Simulation summary

Task: estimate the transition-state theory on rev-vdW-DF2//r2SCAN+rVV10 result for the reaction MoCl5 → MoCl5* (between the inhibitors) at a full inhibitor layer of butanethiol (bound by BuSH → C4H9S* + ½ H2; 5.9 per nm²), less one molecule per cell, on bare copper(100) (1.01 nm² supercell, gas pressure 10 Pa) (remark: not checked against measurements; from a constrained structure, not a true saddle; the adsorbed precursor is ionized, so this holds only at about one per cell; the inhibitors move aside, over an unknown barrier; the product can fall back, so it assumes a further step that takes 1 s; the reference layer relaxed to a lower form; the top may be a constrained point on the way into the layer; with estimated vibrations).
Answer: log10(net TOF / s⁻¹) at 250 °C, without competing reactions 1.5, log10(net TOF / s⁻¹) at 400 °C, without competing reactions -1.3 and log10(net TOF / s⁻¹) at 550 °C, without competing reactions -3.4

Q: What does transition-state theory on rev-vdW-DF2//r2SCAN+rVV10 give for the reaction O-H* + Hf(NMe2)4 → O-Hf(NMe2)3* + HNMe2 (Hf(NMe2)4 = tetrakis(dimethylamido)hafnium) at a full inhibitor layer of butanoic acid (bound by nPrCOOH + OH* → C4H7O2* + H2O; 5.0 per nm²) on amorphous HfO2 with 6.7 OH per nm² (1.19 nm² cell, gas at 10 Pa) (remark: not checked against measurements; from a constrained structure, not a true saddle; one patch of a glass that a learned potential made; the final products' energy is unknown; with estimated vibrations)?
A: The log10(net TOF / s⁻¹) at 150 °C, without competing reactions is -73.5, the log10(net TOF / s⁻¹) at 250 °C, without competing reactions is -60.5 and the log10(net TOF / s⁻¹) at 350 °C, without competing reactions is -51.6.

Q: What does transition-state theory on rev-vdW-DF2//r2SCAN+rVV10 give for the reaction PCl3 → PCl2* + Cl* on H-terminated Ge(100)-(2×1), one H per surface dimer atom (1.28 nm² supercell, gas pressure 10 Pa) (remark: this method missed its lab check on sticking probabilities; a structure isn't fully relaxed; an approximate top, which may be no true saddle; other bonds change too; the product can fall back, so it assumes a further step that takes 1 s; the saddle may be that of another motion)?
A: The log10(net TOF / s⁻¹) at 150 °C, without competing reactions is -12.2, the log10(net TOF / s⁻¹) at 250 °C, without competing reactions is -10.1, the log10(net TOF / s⁻¹) at 350 °C, without competing reactions is -10.2 and the log10(net TOF / s⁻¹) at 450 °C, without competing reactions is -10.4.

Task: estimate the transition-state theory on optB88-vdW//r2SCAN+rVV10 result for the reaction Mo(NtBu)2(NMe2)2 → Mo(NtBu)2(NMe2)* + NMe2* (Mo(NtBu)2(NMe2)2 = bis(tert-butylimido)bis(dimethylamido)molybdenum) at a full inhibitor layer of butanethiol (bound by BuSH → C4H9S* + ½ H2; 6.1 per nm²), less one molecule per cell, on bare tungsten(110) (1.48 nm² supercell, gas pressure 10 Pa) (remark: not checked against measurements; a surface atom is drawn up, over an unknown barrier; from a constrained structure, not a true saddle; the final products' energy is unknown; the reference layer relaxed to a lower form; with estimated vibrations).
Answer: log10(net TOF / s⁻¹) at 150 °C, without competing reactions -71.4, log10(net TOF / s⁻¹) at 250 °C, without competing reactions -59.0 and log10(net TOF / s⁻¹) at 350 °C, without competing reactions -50.6

Task: estimate the transition-state theory on rev-vdW-DF2//r2SCAN+rVV10 result for the reaction Mo(CO)6 → Mo(CO)5* + CO at a full inhibitor layer of octylphosphonic acid (bound by OctPO3H2 + OH* → PC8H18O3* + H2O; 4.1 per nm²) on amorphous SiO2 with 4.1 OH per nm² (1.45 nm² cell, gas at 10 Pa) (remark: not checked against measurements; from a constrained structure, not a true saddle; one patch of a glass that a learned potential made; the final products' energy is unknown; the slab has a lower form; with estimated vibrations).
Answer: log10(net TOF / s⁻¹) at 150 °C, without competing reactions -72.5, log10(net TOF / s⁻¹) at 250 °C, without competing reactions -58.7 and log10(net TOF / s⁻¹) at 350 °C, without competing reactions -49.4

Task: estimate the transition-state theory on HSE06-D3(BJ)//r2SCAN+rVV10 result for the reaction C8H11O2Si* + H2 → C8H12O2Si + H* at a full inhibitor layer of trimethoxy(phenyl)silane (bound by SiPh(OMe)3 + H* → SiC8H11O2* + CH4O; 1.8 per nm²) on amorphous Al2O3 surface with an OH density of 7.2 nm⁻² (1.11 nm² supercell, gas pressure 10 Pa) (remark: r2SCAN+rVV10 missed its lab check on layers' densities and losses; a higher saddle may lie on the way; one patch of a glass that a learned potential made; the slab has a lower form).
Answer: log10(net TOF / s⁻¹) at 150 °C, without competing reactions -21.0, log10(net TOF / s⁻¹) at 250 °C, without competing reactions -16.6, log10(net TOF / s⁻¹) at 350 °C, without competing reactions -13.7 and log10(net TOF / s⁻¹) at 450 °C, without competing reactions -11.5

Q: What does transition-state theory on optB88-vdW//r2SCAN+rVV10 give for the reaction HfCl4 → HfCl3* + Cl* at a full inhibitor layer of butanethiol (bound by BuSH → C4H9S* + ½ H2; 5.7 per nm²) on 0.25 ML O(hcp)/Ru(0001) in the (2×2) phase (1.76 nm² supercell, gas pressure 10 Pa) (remark: not checked against measurements; the inhibitors move aside, over an unknown barrier; the product can fall back, so it assumes a further step that takes 1 s; the top may be a constrained point on the way into the layer; with estimated vibrations)?
A: The log10(net TOF / s⁻¹) at 150 °C, without competing reactions is -33.7, the log10(net TOF / s⁻¹) at 250 °C, without competing reactions is -29.8 and the log10(net TOF / s⁻¹) at 350 °C, without competing reactions is -27.1.

Task: estimate the transition-state theory on optB88-vdW//r2SCAN+rVV10 result for the reaction [C4H9S]* + WOCl4 → Cl* + [C4H9S]WOCl3 at a full inhibitor layer of butanethiol (bound by BuSH → C4H9S* + ½ H2; 5.6 per nm²) on clean TiN(100) (1.78 nm² supercell, gas pressure 10 Pa) (remark: not checked against measurements; from a constrained structure, not a true saddle; other bonds change too; the adsorbed precursor is ionized, so this holds only at about one per cell; the reference layer relaxed to a lower form; the top may be a constrained point on the way into the layer; with estimated vibrations).
Answer: log10(net TOF / s⁻¹) at 250 °C, without competing reactions -13.4, log10(net TOF / s⁻¹) at 400 °C, without competing reactions -10.8 and log10(net TOF / s⁻¹) at 550 °C, without competing reactions -9.1

Q: What does transition-state theory on optB88-vdW//r2SCAN+rVV10 give for the reaction O-H* + Ru(chd)(CO)3 → O-Ru(CO)3(chd·H)* (Ru(chd)(CO)3 = tricarbonyl(1,3-cyclohexadiene)ruthenium) on W native oxide, modeled as a-WO3 with 4.1 OH/nm² (1.46 nm² supercell, gas pressure 10 Pa) (remark: r2SCAN+rVV10 missed its lab check on sticking probabilities; a higher saddle may lie on the way; one patch of a glass that a learned potential made; the product can fall back, so it assumes a further step that takes 1 s)?
A: The log10(net TOF / s⁻¹) at 150 °C, without competing reactions is -4.6, the log10(net TOF / s⁻¹) at 250 °C, without competing reactions is -6.6, the log10(net TOF / s⁻¹) at 350 °C, without competing reactions is -7.9 and the log10(net TOF / s⁻¹) at 450 °C, without competing reactions is -8.9.

Task: estimate the transition-state theory on optB88-vdW//r2SCAN+rVV10 result for the reaction C2H5O* + H2 → EtOH + H* at a full inhibitor layer of ethanol (bound by EtOH → C2H5O* + H*; 5.1 per nm²) on bare C54 TiSi2(001) surface (1.57 nm² supercell, gas pressure 10 Pa) (remark: r2SCAN+rVV10 missed its lab check on layers' densities and losses; other bonds change too; the loss may only thin the layer; the reference surface relaxed to a lower form; the slab has a lower form; the surface rearranged as it relaxed).
Answer: log10(net TOF / s⁻¹) at 150 °C, without competing reactions -13.5, log10(net TOF / s⁻¹) at 250 °C, without competing reactions -9.6, log10(net TOF / s⁻¹) at 350 °C, without competing reactions -7.0 and log10(net TOF / s⁻¹) at 450 °C, without competing reactions -5.2

Q: What does transition-state theory on ωB97M-V//r2SCAN+rVV10 give for the reaction Ru(chd)(CO)2* + H2 → RuH(CO)2(chd·H)* on hydroxylated monoclinic ZrO2(-111), with 4.5 bridging OH per nm², carrying the product of Ru(chd)(CO)3 → Ru(chd)(CO)2* + CO (1.33 nm² supercell, gas pressure 10 Pa) (remark: not checked against measurements; other bonds change too; the adsorbed and transition states count from slightly different forms of the surface; the path runs on past a lower product; the product can fall back, so it assumes a further step that takes 1 s; the reference surface relaxed to a lower form; the saddle may be that of another motion; with estimated vibrations)?
A: The log10(net TOF / s⁻¹) at 150 °C, without competing reactions is -16.1, the log10(net TOF / s⁻¹) at 250 °C, without competing reactions is -14.9, the log10(net TOF / s⁻¹) at 350 °C, without competing reactions is -14.1 and the log10(net TOF / s⁻¹) at 450 °C, without competing reactions is -13.5.

Task: estimate the transition-state theory on r2SCAN+rVV10 result for the reaction O-H* + HfCp(NMe2)3 → O-Hf(C5H5)(NMe2)2* + HNMe2 (HfCp(NMe2)3 = (cyclopentadienyl)tris(dimethylamido)hafnium) on hydroxylated wurtzite ZnO(0001), with 5.6 bridging OH per nm² (1.08 nm² cell, gas at 10 Pa) (remark: this method missed its lab check on sticking probabilities; a lower path may exist; a lower, reacted state exists; includes a rearrangement of the surface; other bonds change too; the adsorbed molecule has a nearly broken bond; the polar slab has an unscreened field).
Answer: log10(net TOF / s⁻¹) at 150 °C, without competing reactions 4.1, log10(net TOF / s⁻¹) at 250 °C, without competing reactions 4.1, log10(net TOF / s⁻¹) at 350 °C, without competing reactions 4.0 and log10(net TOF / s⁻¹) at 450 °C, without competing reactions 4.0

Q: What does transition-state theory on r2SCAN+rVV10 give for the reaction Ru(tmm)(CO)3 → Ru(tmm)(CO)2* + CO* (Ru(tmm)(CO)3 = tricarbonyl(trimethylenemethane)ruthenium) at a full inhibitor layer of (dimethylamino)trimethylsilane (bound by SiMe3(NMe2) → SiC5H14N* + H*; 2.7 per nm²), less one molecule per cell, on bare CoSi2(111), ending in a Si-Co-Si trilayer (1.10 nm² cell, gas at 10 Pa) (remark: not checked against measurements; from a constrained structure, not a true saddle; the top may be a constrained point on the way into the layer; with estimated vibrations)?
A: The log10(net TOF / s⁻¹) at 150 °C, without competing reactions is -7.0, the log10(net TOF / s⁻¹) at 250 °C, without competing reactions is -5.9 and the log10(net TOF / s⁻¹) at 350 °C, without competing reactions is -5.2.

Q: What does transition-state theory on r2SCAN+rVV10 give for the reaction [C4H9S]* + MoCl5 → Cl* + [C4H9S]MoCl4 at a full inhibitor layer of butanethiol (bound by BuSH + OH* → C4H9S* + H2O; 3.8 per nm²), less one molecule per cell, on disordered RuO2 layer on Ru(0001), with 3.8 OH per nm² (a model of ruthenium's native oxide) (1.57 nm² cell, gas at 10 Pa) (remark: not checked against measurements; from a constrained structure, not a true saddle; its electronic state is in doubt; one patch of a glass that a learned potential made; the adsorbed precursor is ionized, so this holds only at about one per cell; the reference layer relaxed to a lower form; with estimated vibrations)?
A: The log10(net TOF / s⁻¹) at 250 °C, without competing reactions is 2.5, the log10(net TOF / s⁻¹) at 400 °C, without competing reactions is 3.1 and the log10(net TOF / s⁻¹) at 550 °C, without competing reactions is 2.9.

Task: estimate the transition-state theory on optB88-vdW//r2SCAN+rVV10 result for the reaction Ru(cymene)(chd·H)* + H2 → Ru(chd·H)(H2)* + cymene (with the co-reactant's H-H bond parted) on AlN(0001), with NH2 on three in four of the top Al atoms and NH3 on the rest, carrying the product of N-H* + Ru(cymene)(chd) → N-Ru(cymene)(chd·H)* (1.00 nm² cell, gas at 10 Pa) (remark: not checked against measurements; a lower path may exist; crowded by its periodic images; the ligand could probably leave far faster unaided; the polar slab has an unscreened field; the precursor's own reaction is doubtful; the reference surface relaxed to a lower form).
Answer: log10(net TOF / s⁻¹) at 150 °C, without competing reactions 4.0, log10(net TOF / s⁻¹) at 250 °C, without competing reactions 4.1, log10(net TOF / s⁻¹) at 350 °C, without competing reactions 4.3 and log10(net TOF / s⁻¹) at 450 °C, without competing reactions 4.4

Task: estimate the transition-state theory on optB88-vdW//r2SCAN+rVV10 result for the reaction C2H3O2* → C2H2O + HO* at a full inhibitor layer of acetic acid (bound by AcOH → C2H3O2* + ½ H2; 7.2 per nm²) on bare platinum(111) (slab cell with a surface area of 1.67 nm²) (remark: r2SCAN+rVV10 missed its lab check on layers' densities and losses; a higher saddle may lie on the way; faster ways of decomposing weren't searched; other bonds change too; the product can fall back, so it assumes a further step that takes 1 s; the products may lie far above their lowest places; the saddle may be that of another motion; with estimated vibrations).
Answer: log10(net TOF / s⁻¹) at 150 °C, without competing reactions -25.0, log10(net TOF / s⁻¹) at 250 °C, without competing reactions -17.7, log10(net TOF / s⁻¹) at 350 °C, without competing reactions -13.6 and log10(net TOF / s⁻¹) at 450 °C, without competing reactions -11.7

Task: estimate the transition-state theory on rev-vdW-DF2//r2SCAN+rVV10 result for the reaction MoCl5 → MoCl4* + Cl* at a full inhibitor layer of (dimethylamino)dimethyl(octyl)silane (bound by SiMe2(nOct)(NMe2) → SiC12H28N* + ½ H2; 2.6 per nm²) on bare molybdenum(110) (1.54 nm² supercell, gas pressure 10 Pa) (remark: not checked against measurements; a product has no bond to the surface, and might desorb; each molecule is taken to wait as the bound ion; from a constrained structure, not a true saddle; the adsorbed precursor is ionized, so this holds only at about one per cell; the product can fall back, so it assumes a further step that takes 1 s; with estimated vibrations).
Answer: log10(net TOF / s⁻¹) at 250 °C, without competing reactions -3.4, log10(net TOF / s⁻¹) at 400 °C, without competing reactions 0.0 and log10(net TOF / s⁻¹) at 550 °C, without competing reactions -0.4

Q: What does transition-state theory on HSE06-D3(BJ)//r2SCAN+rVV10 give for the reaction Ru(EtCp)* + H2 → RuH(EtCp)* + H* (with that H on an atom that held the fragment) on amorphous MoO3 with 4.1 OH per nm² (a model of molybdenum's native oxide), carrying the product of O-H* + Ru(EtCp)(NC4H4) → O-Ru(EtCp)* + pyrrole (1.46 nm² supercell, gas pressure 10 Pa) (remark: not checked against measurements; from a constrained structure, not a true saddle; one patch of a glass that a learned potential made; the precursor's own reaction is doubtful; the product can fall back, so it assumes a further step that takes 1 s; with estimated vibrations)?
A: The log10(net TOF / s⁻¹) at 150 °C, without competing reactions is -4.9, the log10(net TOF / s⁻¹) at 250 °C, without competing reactions is -5.1, the log10(net TOF / s⁻¹) at 350 °C, without competing reactions is -5.9 and the log10(net TOF / s⁻¹) at 450 °C, without competing reactions is -6.5.

Q: What does transition-state theory on HSE06-D3(BJ)//r2SCAN+rVV10 give for the reaction O-H* + HfCl4 → O-HfCl3* + HCl on Si0.5Ge0.5(100) with Si–Ge dimers each carrying OH on the Si and H on the Ge, the OH alternating sides along the row (1.22 nm² supercell, gas pressure 10 Pa) (remark: r2SCAN+rVV10 missed its lab check on sticking probabilities; one random arrangement of the alloy)?
A: The log10(net TOF / s⁻¹) at 150 °C, without competing reactions is 4.1, the log10(net TOF / s⁻¹) at 250 °C, without competing reactions is 4.1, the log10(net TOF / s⁻¹) at 350 °C, without competing reactions is 4.0 and the log10(net TOF / s⁻¹) at 450 °C, without competing reactions is 3.7.